[r2SCAN] ZrSe2I2, As substituting for Se (site 1 of 2) in a sheet, 1 in every 12 substituted: net spin magnetic moment per cell = 1 μ_B, maximum local spin moment = 0.192 μ_B
[r2SCAN] La2CoAg (P21/m), (010) surface, 8.9 Å film: density of states within about 0.2 eV of the Fermi energy = 0.792 states/eV per atom
[r2SCAN-L] Hf12Al3Sn (P4/mmm), neutral Hf vacancy (site 1 of 5), 32-atom cell: density of states within about 0.4 eV of the Fermi energy = 0.862 states/eV per atom
[r2SCAN+rVV10] trigonal CsHgTlCl6 (P312): CBM effective mass = 0.98 m_e
[r2SCAN+rVV10] Nb7C3N4 (P-6m2): density of states within about 0.4 eV of the Fermi energy = 0.440 states/eV per atom
[PET-OMat-S (machine-learned potential)] orthorhombic Ti2NbIn (Cmcm): mean atomic volume = 18.3 A^3/atom
[r2SCAN] rhombohedral Mg2LaZn2Sn2 (R-3m), (11-20) facet, t_film = 11.7 Å: work function φ = 3.76 eV
[PBEsol] tetragonal SrPtAl2Si (I4mm), neutral interstitial Sr, 25-atom supercell, elemental reference states: energy of formation = 4.77 eV
[HSEsol] tetragonal Nb5CrMn4 (P4/mmm): density of states within about 0.2 eV of the Fermi energy = 0.305 states/eV per atom, spin polarization around the Fermi energy = -32.47 %, maximum local spin moment = 1.690 μ_B
[HSE06] tetragonal Cr2Rh3Zn (P4/mmm): net spin moment = 1.00 μ_B/atom
[PBEsol] rhombohedral CoNi2Al2 (R-3m), (0001) facet, t_film = 9.7 Å: density of states within about 0.2 eV of the Fermi energy = 0.850 states/eV per atom, spin polarization around the Fermi energy = 4.99 %, maximum local spin moment = 0.454 μ_B
[HSEsol] monoclinic InGa2AsSb2 (Cm), (010) facet, t_film = 8.6 Å: ionization potential = 5.03 eV
[HSE06] orthorhombic La2Sb (Pnma), (001) facet, t_film = 21.0 Å: work function φ = 2.66 eV
[LDA] rhombohedral BiAs3 (R-3m), (0001) facet, t_film = 7.3 Å: theoretical band gap = 0.00 eV
[r2SCAN+rVV10] monoclinic Pt2Se3Te (P2/m), Bi substituting for Te, 1 in every 4 substituted: density of states within about 0.4 eV of the Fermi energy = 0.238 states/eV per atom
[PBEsol+DMFT] triclinic Bi4V2O11 (P-1), neutral O vacancy (site 5 of 6), calculated in a cell of 34 atoms: largest long-lived d-shell local moment in the paramagnetic state = 1.941 μ_B, largest instantaneous d-shell magnetic moment = 2.201 μ_B
[PBEsol] AcOH (F-43m), (110) surface, 4.1 Å film: electron affinity = 1.11 eV
[HSE06] rhombohedral Sr2ScBiO6 (R-3), (11-20) facet, t_film = 8.7 Å: theoretical band gap = 2.76 eV
[HSE06] rhombohedral KBiSSe (R3m), neutral S antisite on the Se site, 28-atom supercell, elemental reference states: energy of formation = 0.04 eV
[r2SCAN] monoclinic AuO (C2/c): lattice constant a = 13.03 Å, unit cell dimension b = 3.833 Å, lattice constant c = 5.606 Å, ρ = 11.04 g/cm3, mean NN distance = 2.019 Å, conventional-cell β = 113.7 °
[PBEsol] tetragonal Ca3AgIn2 (P4/mmm), (110) facet, t_film = 13.1 Å: specific surface energy = 0.70 J m⁻²
[PBEsol] monoclinic Ba3Zn4Ge2 (C2/m), (110) facet, t_film = 12.4 Å: density of states within about 0.2 eV of the Fermi energy = 0.685 states/eV per atom
[GAM] trigonal VMo2CrN4 (P3m1), (11-20) facet, t_film = 6.9 Å: density of states within about 0.2 eV of the Fermi energy = 0.704 states/eV per atom
[optB86b-vdW] monoclinic Mg5YAg6 (P2/m), (001) facet, t_film = 21.3 Å (remark: doubtful: it includes the strain energy of another functional's geometry): specific surface energy = 1.02 J m⁻²
[LDA] SnGeSe2, As substituting for Se (next to 2 Ge and 1 Sn) in a sheet, 1 in every 16 substituted: theoretical width of the largest electronic gap close to E_F = 0.623 eV, theoretical gap between the highest occupied and lowest unoccupied levels = 0.000 eV
[PBEsol] BaSr2Au6, film with its surfaces parallel to the (10-10) planes, thickness ≈ 7 Å, indexed as {11-20} in the underlying hexagonal cell, Cu substituted for the outermost Au: work function φ = 3.22 eV
[r2SCAN] monoclinic Tl3In2I5 (C2/m): lattice constant a = 16.48 Å, unit cell dimension b = 4.969 Å, lattice constant c = 12.15 Å
[r2SCAN] monoclinic InGaAl2N4 (C2/m), (010) facet, t_film = 6.0 Å: theoretical band gap = 0.00 eV
[HISS] Rh5Ge2Si (Pbam), (100) surface, 13.4 Å film: work function φ = 4.63 eV
[TASK] SrCa8Sb6 (R-3): theoretical width of the largest electronic gap close to E_F = 1.471 eV, theoretical gap between the highest occupied and lowest unoccupied levels = 1.471 eV
[r2SCAN] cubic BaSrPt (F-43m): lattice constant a = 7.531 Å
[PBEsol] monoclinic ZrMoWO8 (Cm): total (electronic + ionic) dielectric constant = 16.8